r2SCAN run on intermetallic Ag7Al3 in P-1, (100)-oriented surface, 7.8 Å slab (remark: doubtful: it includes the strain energy of another functional's geometry) finished: E_surf = 1.09 J m-2
r²SCAN+SOC run on strontium lanthanum silicide SrLaSi4 in I-4m2, (100)-oriented surface, 8.7 Å slab finished: workfunction = 3.31 eV
r²SCAN50 run on WMo3S6Te2 in Pm finished: calculated widest gap in the density of states around EF = 3.352 eV, calculated highest occupied to lowest unoccupied eigenvalue gap = 3.352 eV
r²SCAN+D3(BJ) run on Hg4SrZn3O8 in R-3m finished: calculated energy band gap = 1.26 eV
MS-PBEl run on barium platinum copper antimonide Ba2PtCuSb2 in P-6m2, germanium substitutional on antimony (next to 3 Pt), 1 out of 8 finished: density of states N(E) averaged over approximately EF ± 0.4 eV = 0.365 states/eV per atom
PBEsol run on calcium orthovanadate in C2/m finished: formation enthalpy = -2.92 eV per atom [measured: Ca3V2O8 (R3c): formation enthalpy -3782.5 kJ/mol (298 K)]
r2SCAN run on intermetallic CoIn5 in I4/mcm, (100)-oriented surface, 3.5 Å slab (remark: doubtful) finished: magnetic moment = 0.24 μB per atom
PBEsol run on rubidium potassium copper arsenide RbKCuAs in Ama2 finished: formation enthalpy = -0.30 eV per atom
r²SCAN+D3(BJ)-ATM run on SrVO3 in P21/m, (010) surface, 5.9 Å film finished: VBM depth below vacuum = 3.35 eV
BEEF-vdW run on Ti6NO in P-31c, (10-11)-oriented surface, 8.0 Å slab finished: workfunction = 3.41 eV
HSE06 run on pentatungsten trisilicide in C2/c, indium substitutional on tungsten (6-fold site), 1 out of 20 finished: ΔE_sub = 3.17 eV
PBEsol run on NiAs-type MgSe in P63/mmc, (11-20) surface, 11.5 Å film finished: E_surf = 0.66 J m-2
r2SCAN run on CrAsSe in Pca2_1, neutral selenium antisite on the chromium site, 24-atom supercell (remark: doubtful: the moment doesn't fit the electron count, so bands are partly filled on this k-mesh) finished: M_tot per cell = 20.46 μ_B, maximum local spin moment = 3.112 μ_B
r²SCAN+rVV10 run on Sr2PbSnO6 in P21/c finished: conduction-band effective mass = 0.48 m_e
mBEEF run on ordered In0.25Ga0.75As0.5Sb0.5 in Cmm2, neutral arsenic antisite on the antimony site, 32 atoms per supercell, pure elements as reference (remark: doubtful: it includes the strain energy of another functional's geometry) finished: formation energy = -0.55 eV
PBEsol run on Ba4Ir2O9 in P-3m1 finished: density of states N(E) averaged over approximately EF ± 0.4 eV = 0.510 states/eV per atom, spin polarization ratio near the Fermi energy = -2.82 %, maximum local spin moment = 0.747 μ_B
r2SCAN run on monoclinic Cu2SiS3 in Cc, molybdenum substitutional on silicon, 1 out of 6 finished: a-axis lattice constant = 6.324 Å, b-axis lattice constant = 11.11 Å, lattice constant c = 6.351 Å, average of the 4 shortest interatomic distances from the doping site = 2.313 Å, volumetric strain based on volume per atom = 1.168 %
PET-MAD-S 1.6 (machine-learned potential) run on Sr2Pt6BSb in R-3m, P substituting for B, 1 in 4 finished: ΔE_sub = -0.58 eV
LDA run on Ti3WSi8 in C222, In substituting for Si (next to 9 Si, 4 Ti and 1 W), 1 in 16 finished: density of states N(E) averaged over approximately EF ± 0.4 eV = 0.338 states/eV per atom
HSE06 run on chalcopyrite CuInS2 in I-42d, Ta substituting for Cu, 1 in 8 (remark: doubtful: it includes the strain energy of another functional's geometry) finished: ΔE_sub = 3.37 eV
r2SCAN run on Hf4GaAsN2 in P-6m2 finished: calculated energy band gap = 0.00 eV
PBEsol run on CsRbBr2F2 in I4mm, Ba substituting for Rb, 1 in 5 finished: M_tot per cell = 1 μ_B, maximum local spin moment = 0.415 μ_B
revTPSS run on ordered Hg0.5Mg0.5Te in R3m, (11-20)-oriented surface, 9.2 Å slab finished: electron affinity = 3.96 eV
PBEsol run on Ag2HgSiS4 in Pmn2_1, gallium substitutional on mercury, 1 out of 4 finished: ΔE_sub = -0.06 eV